Crystal & Symmetry & Functional & Result \\
\hline
Zr3Au4Ga2 & C2/m & r2SCAN meta-GGA & elastic constant (C11) 216 GPa; elastic constant (C12) 109 GPa; elastic constant (C13) 104 GPa; elastic constant (C22) 269 GPa; elastic constant (C23) 104 GPa; elastic constant (C33) 193 GPa \\
Sc2CuZn & Fm-3m & r2SCAN meta-GGA & elastic constant (C11) 129 GPa; elastic constant (C12) 68.8 GPa; elastic constant (C44) 63.0 GPa \\
DyNiIn & P-62m & r2SCAN meta-GGA & elastic constant (C11) 127 GPa; elastic constant (C12) 76.4 GPa; elastic constant (C13) 86.6 GPa; elastic constant (C33) 102 GPa; elastic constant (C44) 54.9 GPa \\
monoclinic silver aluminum molybdenum oxide (AgAlMo2O8) & C2/c & r2SCAN meta-GGA & elastic constant (C46) 5.1 GPa \\